First-principles data

gas-phase dissociative ionization e⁻ + ZnEt2(NHMe2) → ZnEt2 + HNMe2⁺ + 2 e⁻ / r2SCAN-D4//ωB97X-D3(BJ) (remark: not checked against measurements) / thermochemical threshold at 0 K: 8.40 eV
the gas-phase dissociative electron attachment e⁻ + W(iPr)F5 → W(iPr)F4 + F⁻ / B2GP-PLYP-D3(BJ)//ωB97X-D3(BJ) (remark: not checked against measurements) / thermochemical threshold at 0 K: 0.94 eV
gas-phase dissociative electron attachment e⁻ + AsCl2(NEtMe) → AsCl2⁻ + NEtMe / B2GP-PLYP-D3(BJ)//ωB97X-D3(BJ) (remark: not checked against measurements; a ground state's spin is unsure) / thermochemical threshold at 0 K: 0.89 eV
gas-phase ion-pair formation e⁻ + ScMe2(OH) → ScMe2⁺ + OH⁻ + e⁻ / CCSD(T)//ωB97X-D3(BJ) (remark: not checked against measurements) / thermochemical threshold at 0 K: 10.04 eV